Computed values

CoCuGa [P4mm] by r2SCAN → net magnetization 0.19 μB/atom
ThBrCl [P-3m1] by r2SCAN+rVV10 → net magnetization 0.00 μB/atom
MgRh2Sn [Fm-3m] by r2SCAN → net magnetization 0.00 μB/atom
TiCu2Si2 [Immm] by r2SCAN → net magnetization 0.00 μB/atom